{"formula": "a-InGaZnO4 obtained at a quenching rate of 270 K ps⁻¹", "case": "O atom (bonded to 2 In and 2 Zn; 3.61 Å from the defect) at an O vacancy with one H 4.0 Å away (charge +1; as H on metal; the missing O was bonded to 1 In and 2 Zn; the metals nearest to the vacant site are Zn at 1.8 Å, In at 2.2 Å, Zn at 2.3 Å, In at 2.8 Å and Ga at 3.1 Å)", "xc": "HSE06 on r²SCAN geometries", "remark": "such values missed their lab check; a learned potential made the glass; includes a lasting rearrangement of the glass; the sign means little, as η is near 1", "quadrupole coupling C_Q of ¹⁷O [MHz]": 4.28}
{"formula": "polar α-In2Se3-type monolayer Ga2Te3 carrying a H-MoTe2 monolayer on top", "case": "2×2 on √3×√3 cells, rotated by 30°, the polar layer strained to fit, the polar layer's dipole towards H-MoTe2, which lies on its fourfold side", "xc": "optB86b-vdW", "remark": "not checked against measurements; rough, as the gap is nearly or fully closed", "valence band offset (H-MoTe2's edge minus the polar layer's) [eV]": -0.634, "valence band edge of H-MoTe2 relative to the vacuum below the polar layer [eV]": -5.751, "conduction band offset (H-MoTe2's edge minus the polar layer's) [eV]": 0.450, "conduction band edge of H-MoTe2 relative to the vacuum below the polar layer [eV]": -4.595}